First-principles data

## monatomic F adsorbed on the (100) face of germanium (2×1 reconstruction, one SH and one H per surface dimer, every SH along the same edge of the dimer row), coverage 0.78 per nm²
rev-vdW-DF2//r2SCAN+rVV10 results
remark: not checked against measurements; a bond of the surface opens
adsorption energy (negative if bound): -3.61 eV
adsorption energy (against half a free F2 molecule): -2.43 eV

## an isolated pair of neutral C and Te atoms, lowest electronic state found, relative to the separate atoms
scalar-relativistic Hartree-Fock results
remark: not checked against measurements
interaction energy (0.15 Å apart): 10241.7 eV
interaction energy (0.2 Å apart): 5975.9 eV
interaction energy (0.25 Å apart): 3721.0 eV
interaction energy (0.3 Å apart): 2448.8 eV
interaction energy (0.35 Å apart): 1700.7 eV
interaction energy (0.4 Å apart): 1232.5 eV

## gallium zinc oxide (amorphous, 2 Ga per 1 Zn), interstitial H (charge 0; as H on metal; nearest metals Zn at 1.7 Å, Zn at 1.8 Å, Zn at 2.1 Å, Ga at 3.3 Å and Ga at 3.5 Å)
DFT (r2SCAN) results
remark: not checked against measurements; a learned potential made the glass; this form is never the stable one in HSE06
standard deviation of the whole ESR pattern from In, Ga and H hyperfine splittings: 7.9 mT
standard deviation of the whole ESR pattern from In, Ga and H hyperfine splittings (without the nucleus that adds most): 0.9 mT
participation ratio of the spin (as a share of a cell of about 170 atoms): 0.051

## reaction TaHBr4* + H* → TaBr4* + H2* on Al3Ta(110)
non-spin-polarized r2SCAN+rVV10//rev-vdW-DF2 in VASP results
remark: the same calculation in rev-vdW-DF2 missed its lab check; these minima needn't be the lowest
forward barrier from the local minimum just before the transition state: 1.124 eV
reverse barrier from the local minimum just after the transition state: 1.405 eV

## aluminium antimonide (AlSb) in F-43m, cubic, Fe interstitial
hybrid DFT (HSE06) results
remark: a lower state may be missing; spin-orbit coupling matters here, and is left out; less sure for a partly filled d or f shell; a charge may not be stable; this method missed its lab check
transition level above valence band (0/-1): 1.74 eV
transition level below conduction band (0/-1): 0.01 eV

## otherwise H-covered 4H-SiC(11-20), band of the Si-H stretch of SiH bonded to three C (mixed with the Si-H stretch of SiH3 bonded to C; the lower in wavenumber of 2 such; 2 modes per cell) at the reacting site after the step SiH4(g) → SiH3* + H* (at two bonded surface atoms (bare Si and bare C)), 1.1 nm² cell
r2SCAN+rVV10 results
remark: the product may have lower forms
harmonic wavenumber of the band's lowest mode: 2155 cm-1
harmonic wavenumber of the band's highest mode: 2176 cm-1
harmonic wavenumber (as seen by a field normal to the surface): 2156 cm-1
harmonic wavenumber (as seen by a field parallel to the surface): 2161 cm-1

## Ni(CH2CHCH2) on a NiSi(010) surface terminated by both Ni and Si atoms (indexed with b < a < c)
rev-vdW-DF2 results
shortest bond from adsorbate Ni to surface Si: 2.19 Å
shortest bond from adsorbate Ni to surface Ni: 2.44 Å
shortest bond from adsorbate C to surface Si: 1.93 Å
longest Ni-C bond length within the adsorbate: 2.16 Å
longest C-H bond length within the adsorbate: 1.10 Å
longest C-C bond length within the adsorbate: 1.50 Å

## the gas-phase reaction BiCl2(NiPr2) → BiCl2 + NiPr2
PBE0-D3(BJ) results
Bi-N distance to the leaving ligand in the reactant: 2.087 Å
total Wiberg-Mayer bond order to the leaving ligand: 0.94
relaxed force constant of the bond that breaks: 245 N/m
Bader charge on the leaving ligand in the reactant: -0.40 e
electronic dissociation energy to unrelaxed fragments: 224 kJ/mol

## a-InGaZnO4 obtained at a quenching rate of 270 K ps⁻¹, O atom (bonded to 1 In and 2 Ga at 1.83 to 2.18 Å), defect-free, quenched sample 4
LAK on r2SCAN geometries results
remark: such values missed their lab check; a learned potential made the glass
quadrupole coupling C_Q of ¹⁷O: 4.19 MHz

## Si-terminated CoSi2(111) surface with one Si atom at 6.1 Å depth replaced by C
rev-vdW-DF2 results
remark: this method missed its lab check on pure metals; the thin clean slab is slightly more stable with its upper planes slid; a whole plane shifted sideways, so it may depend on the slab's size
substitution energy (C taken from gaseous CH4 minus 2 H2, Si returned to solid Si): 4.08 eV

## α-quartz SiO2 in P3221, Zn on Si's site, charge -1, spin 1/2, about C2 symmetry, nucleus: O with 1 Si at 1.59 Å and 1 Zn at 1.86 Å, with the most spin, mean of 4 alike
DD-PBE0 on HSE06 geometries results
remark: the sign means little, as η is near 1
quadrupole coupling eQVzz/h of ¹⁷O: 4.70 MHz

## orthorhombic (Pca2_1) Hf0.5Zr0.5O2(001) ferroelectric capacitor with V-terminated VN(111) electrodes at zero bias, 8 cation planes thick, ordered alloy, rock-salt VN strained to fit the film, abrupt single-domain model, polarization counted from cubic fluorite, at the interface that the polarization points away from
r2SCAN+rVV10 results
remark: not checked against measurements
distance from the film's outermost cations to the electrode's first plane: 2.78 Å
buckling of the electrode's first plane: 0.26 Å
Bader charge of the nearer half of the electrode: 4.69 e/nm²
mean Bader charge of the film's outermost O: -1.34 e
greatest height of the film's O beyond its outermost cations: 1.76 Å

## amorphous Al2O3 surface bearing 7.2 OH groups per nm², tricarbonyl(trimethylenemethane)ruthenium adsorbed on a full inhibitor layer of ethanol (bound by EtOH + OH* → C2H5O* + H2O; 5.4 per nm²), less one molecule per cell,, 1.11 nm² cell
rev-vdW-DF2//r2SCAN+rVV10 results
remark: not checked against measurements; one patch of a glass that a learned potential made; the slab has a lower form
molecular adsorption energy (negative if bound): -0.66 eV

## AlH2Br* → AlH2* + Br* on Mo(110)
harmonic transition-state theory on rev-vdW-DF2 results
remark: this method missed its lab check on barriers; only an estimate, as no saddle converged
log10 of the forward rate constant in s⁻¹ (200 °C): 12.5
log10 of the forward rate constant in s⁻¹ (300 °C): 12.8
log10 of the forward rate constant in s⁻¹ (400 °C): 12.9
log10 of the backward rate constant in s⁻¹ (300 °C, per site at unit coverages): 8.7
log10 of the reaction probability per collision from the gas (300 °C): 0.0

## single K atom on a freestanding h-BN sheet, one layer thick, with a divacancy
rev-vdW-DF2 on r2SCAN+rVV10 geometries results
remark: the same calculation in r2SCAN+rVV10 missed its lab check
binding energy (at its deepest site, against the free atom, positive if bound): 3.69 eV
energy relative to the free atom (at the transition state for passing through): 0.95 eV
energy relative to an adatom on the pristine sheet (at its deepest site): -3.48 eV
energy relative to an adatom on the pristine sheet (at the transition state for passing through): 1.16 eV

## vacuum-separated ZrO2 (001) slab containing 6 cation planes and constructed from the non-centrosymmetric orthorhombic structure (space group Pca2_1), polar axis c, with 2 NH3 taken up on each face per 27 Å² cell, faces named by its polarization as cut
r2SCAN+rVV10 results
remark: not checked against measurements; the lowest empty level may be a vacuum state; the film left that phase as it relaxed, and what it became depends on the search; sensitive to the arrangement of H; the k-mesh can miss a band edge
electron affinity (polarization's positive face): 0.44 eV
electron affinity (polarization's negative face): 1.64 eV
calculated band gap (counting any surface states): 3.38 eV